Task: estimate the rev-vdW-DF2 result for an ordered monolayer of the phosphonic acid C10H6F17O3P (R-PO(OH)2 → RPO3H* + ½ H2, R = 1H,1H,2H,2H-perfluorodecyl) on clean titanium (0001) surface (molecular coverage 3.37 nm⁻², 1 per periodic cell) (remark: not checked against measurements; r2SCAN+rVV10's magnetism here may be an artefact; a packing with broken molecules is lower, so the layer may not last; without spin, though the layer may be magnetic).
Answer: average reaction energy per adsorbate (uncoated surface and gas as reference, negative = favourable) -4.65 eV and areal reaction energy ΔE/A (uncoated surface and gas as reference, ΔE < 0 favorable) -15.6 eV/nm²

Q: What does HSE06 give for the Cu$_\text{i}$–Zr$_\text{Hf}$ center in monoclinic hafnia (charge +2, spin 1/2, about C1 symmetry, nucleus: Hf with 7 O at 2.04 to 2.23 Å and 1 Cu at 2.55 Å, 2.55 Å from the atom with the most spin, the lower in isotropic coupling's size of 2 such) (remark: hardly checked against measurements for such a metal; the isotropic part lacks core polarization)?
A: The ¹⁷⁷Hf principal hyperfine coupling constant (smallest in magnitude) is -4.98 MHz, the ¹⁷⁷Hf HFC principal value A$_{ii}$ (second largest in magnitude) is -5.35 MHz and the ¹⁷⁷Hf A-tensor eigenvalue of largest magnitude is -6.11 MHz.

Q: What does rev-vdW-DF2//r2SCAN+rVV10 give for the etch step (*O)2SiF2 + H(g) → (*O)SiHF2 + *O• (H• breaking the Si-O back bond, from the Si side; once the site has reacted with 1 HF) on amorphous SiO2 with 4.1 OH per nm² (at a site with one Si that starts bonded to F at 1.57, F at 1.58, O at 1.60 and O at 1.61 Å, whose 1.61 Å bond breaks, 1.45 nm² cell) (remark: not checked against measurements; one patch of a glass that a learned potential made; one site of one small amorphous model; the surface is metastable, as it has a lower form)?
A: The reactant adsorption energy (negative if bound) is -0.11 eV and the net energy change from non-interacting reactants to product at the preferred site among those tested is 1.38 eV.

Task: estimate the BEEF-vdW on rev-vdW-DF2 geometries result for an ordered monolayer of the phosphonic acid C8H19O3P (R-PO(OH)2 → RPO3H* + ½ H2, R = octyl) on clean nickel (111) surface (remark: this kind of calculation missed its lab check).
Answer: optimal packing density among 3.21, 3.85 and 4.81 (lowest energy per molecule) 4.81 molecules/nm²